Computed values

Formula, Symmetry, Method, Result
Sr2HfTiO6, I4/m, LDA+U, CBM effective mass 0.75 mₑ
HfNbNO3, "P21, monoclinic", r²SCAN, a-axis length 5.045 Å; lattice constant b 5.079 Å; unit-cell edge length c 5.282 Å; ρ_calc 8.287 g/cc; ⟨dNN⟩ 2.011 Å; conventional-cell β 99.16 degrees